First-principles data

We ran LAK on Sb2RuFeO6 (Cm) (remark: doubtful: it includes the strain energy of another functional's geometry) and found that its energy of formation is -1.39 eV per atom. When Sn5SiN8 (R-3m) (at the lattice parameters of Sn5GeN8) is calculated with AK13, the mean electron mass is 0.13 electron masses. When SrSbAsO6 (P-31m) is calculated with mBJ (remark: doubtful), the hole mass (harmonic mean over directions) is 3.555 m_e. When MoSi2-type PdTi2 (I4/mmm) (under uniaxial strain of +1.5% in the [001] direction) is calculated with v2-sregTM, the calculated band gap is 0.00 eV. We ran SevenNet-0 (machine-learned potential) on V2ScO6 (C2/m) and found that its shear modulus (Hill average) is 27.36 GPa, its Young's modulus (Hill average) is 73.82 GPa, its Poisson's ratio (Hill average) is 0.349, its longitudinal speed of sound in a polycrystal is 6.132 km/s, its transverse speed of sound in a polycrystal is 2.952 km/s and its elastic Debye temperature is 407.3 K. We ran BEEF-vdW on double perovskite NbAlSr2O6 (under biaxial strain of +0.75% in the (111) plane) and found that its calculated smallest direct gap is 3.121 eV. We ran BEEF-vdW on Mg2MnSe3 (Imm2) (at 4 GPa) (remark: doubtful) and found that its hole mass (harmonic mean over directions) is 0.518 m_e. When UFe2P2 (P4/nmm) is calculated with DFT-PBEsol, the lowest optical phonon at the zone centre (negative if imaginary) is 72.49 cm⁻¹. When Zn2GeTe4 (I-42m) is calculated with DFT-PBEsol, the volume is 29.7 Å³ per atom. We ran DFT-HSE06 on Fe6C3N2 (R-3m) (at the lattice parameters of Al6C3N2) and found that its calculated band gap is 0.00 eV. We ran EAM (force field) on Fe5Ti (F-43m) and found that its shear modulus (Hill average) is 82.88 GPa, its Young's modulus (Hill average) is 215.6 GPa, its elastic constant C11 is 269.0 GPa, its elastic constant C12 is 135.5 GPa, its elastic constant C44 is 95.78 GPa and its Poisson's ratio (Hill average) is 0.300. We ran PET-MAD-S 1.6 (machine-learned potential) on In4SeS4 (C2/m) and found that its bulk modulus is 52 GPa.